DFT results

Within WC, rhombohedral IrPt2AgO6 (space group R3) is found to have a calculated band gap Eg of 0.0 eV.
tetragonal Cu3SbTe4 (space group I-42m) was studied in HSE, where its calculated band gap Eg equals 0.0 eV.
pyrite lithium superoxide was studied in r2SCAN-L, where its calculated band gap Eg equals 0.0 eV.
the (101) rutile vanadium dioxide surface (film 4.8 angstroms in thickness) was studied in PBEsol+SOC, where its calculated band gap Eg equals 0.0 eV. As measured, bulk VO2 (monoclinic) has a band gap of 0.7 eV (semiconducting phase below 68 C).
Within LDA, Cd3SbBr3 (space group Pm-3m) is found to have a calculated band gap Eg of 0.0 eV.
monoclinic Sc3AsSe (space group P21/m) was studied in HSE, where its calculated band gap Eg equals 0.0 eV.
Within GGA-PBEsol, the (110) monoclinic LaCu2F6 surface (space group C2/m) (film 7.4 angstroms in thickness) is found to have a calculated band gap Eg of 0.2 eV.
triclinic Cu3AgBi2O8 (space group P-1) was studied in HSE (remark: doubtful), where its calculated band gap Eg equals 0.7 eV.
the (110) tetragonal HfTiMoPd surface (space group P4mm) (film 6.8 angstroms in thickness) was studied in GGA-PBEsol, where its calculated band gap Eg equals 0.0 eV.
Within LDA (VWN), the (001) rocksalt chromium nitride surface (film 6.1 angstroms in thickness) (remark: not the ground state) is found to have a calculated band gap Eg of 0.0 eV.
Within HSE12s, the (110) tetragonal CrZn4 surface (space group I4/m) (film 4.2 angstroms in thickness) is found to have a calculated band gap Eg of 0.0 eV.
Within HSE, the (110) monoclinic Au5In surface (space group P2/m) (film 11.4 angstroms in thickness) is found to have a calculated band gap Eg of 0.0 eV.
The (110) surface of VCo2Ga3 (space group P4/mmm) (7.9 Å film) was studied in HSE, where its calculated band gap Eg equals 0.0 eV.
the (11-20) rhombohedral KScSeTe surface (space group R3m) (film 4.1 angstroms in thickness) was studied in HSE, where its calculated band gap Eg equals 3.0 eV.
the (110) cubic ZrIrNiAl surface (space group F-43m) (film 4.4 angstroms in thickness) was studied in PBEsol+DMFT, where its calculated band gap Eg equals 0.0 eV.
the (010) monoclinic Pb2HgS2I2 surface (space group C2/m) (film 11.1 angstroms in thickness) was studied in HISS, where its calculated band gap Eg equals 3.3 eV.